DFT results

| compound | space group | system | method | remark | result |
|---|---|---|---|---|---|
| NbV4Mn5 (101) | P4/mmm, no. 123 | 11.3 Å slab | PET-OMat-S (machine-learned potential) | - | surface energy 2.97 J/m2 |
| RbKSc2S4 | P-6m2, no. 187 | neutral missing sulfur atom (site 2 of 2), supercell size: 32 atoms | mBEEF | - | net spin moment of the cell 0.021 μB; largest spin moment on one atom 0.002 μB |
| Ce4Cu4O4Te3S | I4mm, no. 107 | - | SevenNet-0 (machine-learned potential) | - | energy of formation -1.85 eV/atom |
| SrCaCu2Cl8 | I422, no. 97 | - | LDA | doubtful: it includes the strain energy of another functional's geometry | energy of formation -1.63 eV/atom |
| In6GaAlN8 | Pm, no. 6 | neutral missing nitrogen atom (site 7 of 8), vs. pure elements, 32 atoms/cell | SCAN+rVV10 | doubtful: it includes the strain energy of another functional's geometry | defect formation energy 3.32 eV |
| V4Au2CN | P-3m1, no. 164 | oxygen at the carbon position, 1/4 substitution | PBEsol | - | density of states within about 0.4 eV of the Fermi level 0.668 states/eV per atom |
| NaLiY2F8 | Cmcm | Cl substituting for F (next to 1 Na and 2 Y), 1 in 16 | HSE06 | - | substitution energy 2.89 eV |
| Ti3Fe8Pt | P3m1, no. 156 | neutral missing titanium atom (next to 12 Fe, 3 Pt and 1 Ti), supercell size: 36 atoms | SOGGA | doubtful | density of states within about 0.4 eV of the Fermi level 1.127 states/eV per atom; spin polarisation near the Fermi level -15.02 %; net spin moment of the cell 42.43 μB; largest spin moment on one atom 2.204 μB |
| PbFCl-type BiOBr | - | free-standing 2D crystal, 2-layer | r2SCAN+D3(BJ) | - | cleavage energy 0.33 J/m2 |
| Mg3Co4Si4 | I-43m, no. 217 | - | r2SCAN | - | lattice constant a 6.842 Å |
| Li6Nb2PO6 | P1, no. 1 | pair in the close arrangement | BEEF-vdW | doubtful | computed widest gap near the Fermi level 0.974 eV |
| Pt3In | C2/m, no. 12 | germanium at the indium position, 1/8 substitution | r2SCAN | - | substitution energy 1.13 eV |
| Ir8Rh (100) | I4/mmm, no. 139 | 4.1 Å slab | HSE06 | - | computed band gap 0.00 eV |
| In4Bi2SeS7 | Cm, no. 8 | - | r2SCAN | - | computed band gap 0.00 eV |
| ScZr5Rh6 (010) | Cmmm, no. 65 | 6.9 Å slab | r2SCAN | - | mean distance to the nearest neighbour 2.746 Å; distance between the film's outermost nuclei 4.782 Å; shortest distance between two atoms 2.655 Å |
| ScGeO (100) | P4/nmm, no. 129 | 3.7 Å slab | mBEEF | doubtful | density of states within about 0.2 eV of the Fermi level 0.443 states/eV per atom |